DFT results

DFT-PBEsol gives a Co-on-Mn substitution in Rb2MnF5 in No. 123 (1 in 4) a lattice constant a of 6.058 Å, a lattice constant c of 4.069 Å, a mean distance from the doped site to its 6 nearest neighbours of 1.958 Å and a change in volume per atom of -0.202 %. DFT-r2SCAN gives the (001) surface of FePt2 in I4/mmm (11.3 Å film) a density of states within about 0.2 eV of the Fermi level of 0.613 states/eV per atom, a spin polarisation near the Fermi level of -40.28 % and a largest spin moment on one atom of 3.385 μB. DFT-PBEsol predicts that a slab model of the (001) surface of MgZr (about 10 Å thick ({100} on the underlying cubic axes), with Cd for the outermost Mg) has a density of states within about 0.2 eV of the Fermi level of 1.219 states/eV per atom. DFT-PBEsol gives a neutral Au interstitial in Sr2Au3Ga6 in P31m (33-atom cell) a density of states within about 0.4 eV of the Fermi level of 0.403 states/eV per atom. DFT-r2SCAN gives Pd substituting for V in WV2O6 in P42/mnm (1 in 8) a substitution energy of 5.5 eV. DFT-r2SCAN gives Fe3PtNi4 in No. 65 a volume of 12 Å³/atom. DFT-r2SCAN gives HfCo6Si6 in P6/mmm a volume of 12 Å³/atom. optB88-vdW predicts that a (11-20) film of CaZrP2 (about 9 Å thick (on the ordered crystal's own axes)) has a density of states within about 0.2 eV of the Fermi level of 0.258 states/eV per atom.